Calculations on a neutral Al-on-Ga antisite in Mo6GaAl (space group Pm-3) (32-atom cell) with GGA-PBEsol yield a mean outward shift of the defect site's first shell of neighbours of 0.000 Å and a largest shift of a host atom of 0.003 Å. With GGA-PBEsol, we obtain for a Va_{O}^{0} center (4-fold site) in yttrium niobate (YNbO4) (space group No. 13) (24-atom cell) (remark: doubtful: the result may have an error that comes from the set-up or the analysis) a mean outward shift of the defect site's first shell of neighbours of -0.020 Å. With PBE+D3(BJ), we obtain for a Mo_{W}^{0} center in WMoS2Se2 (space group No. 156) (24-atom cell) a mean outward shift of the defect site's first shell of neighbours of -0.003 Å and a largest shift of a host atom of 0.006 Å. With r²SCAN, we obtain for a Va_{N}^{0} center (site 4 of 6) in HfZrN2O (space group No. 8) (30-atom cell) a mean outward shift of the defect site's first shell of neighbours of 0.053 Å and a largest shift of a host atom of 0.092 Å. Calculations on a Va_{Cu}^{0} center in Ti2CuAl (space group No. 123) (32-atom cell) with GGA-PBEsol yield a mean outward shift of the defect site's first shell of neighbours of 0.006 Å and a largest shift of a host atom of 0.083 Å. Calculations on a Va_{In}^{0} center in InGaO3 (space group No. 155) (40-atom cell) with GGA-PBEsol yield a mean outward shift of the defect site's first shell of neighbours of 0.145 Å and a largest shift of a host atom of 0.402 Å. Calculations on a Se_{S}^{0} center in Zn2SSe (space group No. 160) (28-atom cell) with r²SCAN yield a mean outward shift of the defect site's first shell of neighbours of 0.086 Å and a largest shift of a host atom of 0.086 Å. Calculations on a neutral Mo vacancy (site 2 of 2) in SnMoS2Se2 (space group P3m1) (36-atom cell) with r²SCAN+rVV10 yield a mean outward shift of the defect site's first shell of neighbours of 0.186 Å and a largest shift of a host atom of 0.446 Å. Calculations on a Va_{N}^{0} center in TiNbN2 (space group No. 187) (36-atom cell) with GGA-PBE yield a mean outward shift of the defect site's first shell of neighbours of 0.025 Å and a largest shift of a host atom of 0.071 Å. Calculations on a neutral Ti-on-Zr antisite in ZrTi2H3 (space group Ama2) (24-atom cell) with GGA-PBE yield a mean outward shift of the defect site's first shell of neighbours of -0.116 Å and a largest shift of a host atom of 0.125 Å. With GGA-PBEsol, we obtain for a Va_{Zn}^{0} center (site 3 of 5) in CdZn5S6 (space group No. 156) (36-atom cell) a mean outward shift of the defect site's first shell of neighbours of -0.092 Å and a largest shift of a host atom of 0.283 Å. Calculations on a Ba_{Sr}^{0} center in BaSrF2I2 (space group No. 74) (24-atom cell) with GGA-PBE yield a mean outward shift of the defect site's first shell of neighbours of 0.059 Å and a largest shift of a host atom of 0.102 Å. Calculations on a neutral N vacancy (next to 6 Sc) in Sc3InN4 (space group Pm-3m) (32-atom cell) with r²SCAN yield a mean outward shift of the defect site's first shell of neighbours of 0.081 Å and a largest shift of a host atom of 0.081 Å. Calculations on a Va_{Sr}^{0} center in orthorhombic strontium hafnate (space group No. 62) (40-atom cell) with r²SCAN yield a mean outward shift of the defect site's first shell of neighbours of 0.192 Å and a largest shift of a host atom of 0.356 Å. Calculations on a Va_{Ti}^{0} center in HfTiGa4 (space group No. 119) (24-atom cell) with GGA-PBEsol yield a mean outward shift of the defect site's first shell of neighbours of -0.053 Å and a largest shift of a host atom of 0.119 Å. With PBE+D3(BJ), we obtain for a Va_{S}^{0} center (site 6 of 6) in WMoS3Se (space group No. 156) (36-atom cell) a mean outward shift of the defect site's first shell of neighbours of -0.034 Å and a largest shift of a host atom of 0.034 Å.